DFT results

Calculations on one impact of a neutral 35 eV Ar atom on rearranged form of amorphous Si3N4 with NH2 and NH (incident along the normal, aimed at a point 0.1 Å from the middle of the widest gap between the top atoms, on a line that passes 1.87 Å from H 2.1 Å below the top and 0.54 Å from N 3.1 Å below the top, slab at 0 K, depths below the host's highest atom, negative above it) with r²SCAN molecular dynamics (remark: the total energy wasn't well conserved; one trajectory, not a mean; a learned potential made the glass) yield a kinetic energy of the projectile (at 42.4 fs) of 5.51 eV, a kinetic energy of the projectile (at 96.5 fs) of 0.75 eV, a kinetic energy of the projectile (at 208.5 fs) of 0.91 eV, a kinetic energy of the projectile (at 254.4 fs) of 1.92 eV and a kinetic energy of the projectile (at 313.1 fs) of 2.25 eV. With ωB97M-V//r²SCAN+rVV10 with a CCSD(T) cluster correction, we obtain for the reaction O-H* + IMe → O* and (IMe·H)* (IMe = 1,3-dimethylimidazol-2-ylidene) on methylated a-SiO2 representing SiOCH, with surface densities of 2.8 nm⁻² for Si-CH3 and 1.4 nm⁻² for OH (cell footprint 1.45 nm²) (remark: not checked against measurements; one patch of a glass that a learned potential made; the slab may have a lower form) a reaction energy (from the separated reactants to the adsorbed products) of -1.33 eV. Calculations on a Zn atom (bonded to 5 O; to 4 O without the defect; 2.49 Å from the defect) at interstitial H (charge +1; as a hydroxyl; nearest metals Ga at 2.4 Å, Zn at 2.5 Å, Zn at 2.6 Å, Zn at 2.8 Å and Ga at 2.9 Å) in a-In–Ga–Zn–O with cation ratio In:Ga:Zn = 1:1:2 with LAK on r²SCAN geometries (remark: such values missed their lab check; a learned potential made the glass) yield a quadrupole coupling C_Q of ⁶⁷Zn of -25.9 MHz. Calculations on an ordered monolayer of the phosphonic acid C6H7O3P (R-PO(OH)2 → RPO3* + H2, R = phenyl) on bare Ru(0001) substrate (packing density 3.97 molecules/nm², 2 per supercell) with rev-vdW-DF2 yield a mean number of bonds to the surface of 3 per molecule and a mean bond length from the molecule's O to the surface's Ru of 2.04 Å. With r²SCAN, we obtain for an In atom (bonded to 6 O; 2.77 Å from the defect) (the higher in coupling of 2 such) at interstitial H (charge -1; as a hydroxyl; nearest metals Zn at 2.4 Å, Zn at 2.6 Å, Ga at 2.7 Å, In at 2.8 Å and In at 2.8 Å) in amorphous In-Ga-Zn oxide (In:Ga:Zn = 4:2:3) (remark: such values missed their lab check, which had only other elements; a learned potential made the glass; metals trap two of the electrons, and in HSE06 such forms are almost never as stable as charge +1) a quadrupole coupling C_Q of ¹¹⁵In of 125 MHz and a field-gradient asymmetry η of 0.77. With r²SCAN, we obtain for an O atom (bonded to 3 In; 2.89 Å from the defect) at interstitial H (charge -1; as H on metal; nearest metals In at 1.8 Å, In at 2.0 Å, In at 2.8 Å, In at 3.2 Å and In at 3.3 Å) in glassy In2O3 (remark: such values missed their lab check; a learned potential made the glass; usually not the lowest form at this charge) a quadrupole coupling C_Q of ¹⁷O of 5.28 MHz and a field-gradient asymmetry η of 0.56. Calculations on the F dopant at the O site of amorphous In-Ga-O with cation ratio In:Ga = 2:1 (O site originally coordinated by two Ga (1.86, 1.94 Å) and one In (2.26 Å), Fermi level at the CBM, referenced to ½F2 and ½O2) with HSE06 (relaxed in HSE06) (remark: a learned potential made the glass; not checked against measurements; one site in one model; includes a lasting rearrangement of the glass) yield a formation energy (charge -1) of 1.43 eV. With one-shot HSE06 on r²SCAN+rVV10 orbitals and geometries, we obtain for an unsupported (100) thin film of brookite-phase TiO2 with 6 cation layers (Miller indices referred to a 9.2 × 5.4 × 5.1 Å cell, NH substituted for O, 1 per 28 Å² surface cell on each side) (remark: not checked against measurements; sensitive to the arrangement of H; one-shot gaps come out too wide in this compound; the k-mesh can miss a band edge) an electron affinity (from the bulk band edge, mean of both faces) of 3.42 eV.